DFT results

oxygen vacancy (V_O) in the vicinity of the SiO2/Si(001) interface, 0.1 Å into the Si from interface 1, total charge 0, reaction: Si-Si + HCl → Si-Cl + H-Si
functional: HSE06 + transition-state theory with a kT/h prefactor
remark: one path at one site in one model; not checked against measurements
log10 of the zero-point-corrected forward rate per second (at 125 °C): -1.7
log10 of the zero-point-corrected forward rate per second (at 400 °C): 4.5
log10 of the zero-point-corrected reverse rate per second (at 125 °C): 2.9
log10 of the zero-point-corrected reverse rate per second (at 400 °C): 7.2

the reaction RhCl(PF3)2* → Rh(PF3)2* + Cl* on Rh(211) precovered with 11.2 B per nm², 1.78 nm² cell
functional: RPBE//rev-vdW-DF2
remark: the surface itself rearranges; a bond is so stretched that an adsorbate may be little more than its pieces; it may split as it lands; only an estimate, as no saddle converged
activation barrier from the adsorbed reactant: 0.19 eV